Simulation summary

With r²SCAN, we obtain for Tl2Mn(TeO3)2 [R-3m] a formation energy of -1.17 eV per atom.
Calculations on CsSrCl3 [Im-3] with r²SCAN yield a formation energy of -2.63 eV per atom.
With r2SCAN+rVV10, we obtain for HgIn2GeTe4 [I-42m] a formation energy of -0.15 eV per atom.
With HSEsol, we obtain for Mg3TeSe2 [R3m] a formation energy of -1.26 eV per atom.
With r²SCAN, we obtain for CsNaTe [P63/mmc] a formation energy of -1.18 eV per atom.
With r²SCAN, we obtain for Cs2RuAsH6 [Imm2] a formation energy of -0.22 eV per atom.
With r2SCAN+rVV10, we obtain for Zn2SiS4 [I-4] a formation energy of -0.86 eV per atom.
Calculations on CmBO3 [P2_1] with r²SCAN yield a formation energy of -3.17 eV per atom.
Calculations on LaFeTh2N5 [I4/mcm] with r²SCAN yield a formation energy of -1.33 eV per atom.
Calculations on K3TlAc4Se8 [C2/m] with r2SCAN+rVV10 yield a formation energy of -1.98 eV per atom.
With r2SCAN+U, we obtain for FeMoO4 [P-1] a formation energy of -1.82 eV per atom. In experiments on FeMoO4 (phase not stated), the formation enthalpy is -1075 kJ/mol (298 K).
With r2SCAN+rVV10, we obtain for Pb2LuNbO6 [R3] a formation energy of -2.57 eV per atom.
With r²SCAN, we obtain for BaLaTiO4 [P4/nmm] a formation energy of -3.34 eV per atom.
With r²SCAN, we obtain for LiRh6Si4 [P-6m2] a formation energy of -0.81 eV per atom.
With r2SCAN+rVV10, we obtain for CsSnSbSe3 [Cm] a formation energy of -0.68 eV per atom.
Calculations on Ce2Mg8As7 [R-3m] with r²SCAN yield a formation energy of -0.99 eV per atom.